DFT results

DFT-r2SCAN gives polar orthorhombic (Pca21) ZrO2 with Ce on 6.25% of the cation sites ((111) film at +3% biaxial strain, one quasi-random Zr30Ce2O64 cell, single domain, axis 1 the long one and 3 along the polarization as counted from fluorite) (remark: not checked against measurements; the polar phase is strongly distorted) a stiffness matrix element C11 of 170 GPa, a stiffness matrix element C22 of 324 GPa, a stiffness matrix element C33 of 339 GPa, a stiffness matrix element C23 of 87 GPa, a stiffness matrix element C13 of 27 GPa and a stiffness matrix element C12 of 36 GPa.
DFT-r2SCAN predicts that wurtzite Ga0.75Sc0.25N with La on 12.5% of the cation sites (stress-free, one quasi-random Ga30Sc12La6N48 cell, single domain) (remark: not checked against measurements) has a stiffness matrix element C11 of 223 GPa, a stiffness matrix element C12 of 125 GPa, a stiffness matrix element C13 of 108 GPa, a stiffness matrix element C33 of 209 GPa and a stiffness matrix element C44 of 63 GPa.